Simulation summary

Formula  System  Theory  Remark  per-cell infrared absorption intensity summed over x and y in the surface plane [km/mol]
amorphous SiO2 with 4.1 OH/nm²  band of the C-C stretch of CH2 bonded to C and Si (mixed with the C-C stretch of CH3 bonded to C; rock of CH3 bonded to C; one mode per cell) at the reacting site after the step O-H* + O-Si(nPr)Cl2* → (O)2Si(nPr)Cl* + HCl (earlier: Si(nPr)Cl3 binds at O-H and loses Cl as HCl), 1.5 nm² cell  DFT (PBEsol)  not checked against measurements; one small patch, and a learned potential made the glass; the product may have lower forms; rough, from few k-points  8.7